{"compound": "ordered Sc0.8Al0.2N", "space_group": "I4/mmm, no. 139", "method": "DFT (PBEsol)", "lattice parameter a [Å]": 3.127, "c-axis length [Å]": 21.91, "mass density [g/cm³]": 4.292, "average nearest-neighbor distance [Å]": 2.136, "shortest interatomic distance d_min [Å]": 2.065}